First-principles data

| compound | symmetry | case | theory | lowest q = 0 optical phonon frequency ν_opt (minus sign if imaginary) [cm^-1] |
|---|---|---|---|---|
| SrAg4Sb2 | R-3m | +1% uniaxial strain along [11-20] | DFT-r2SCAN | 38.70 |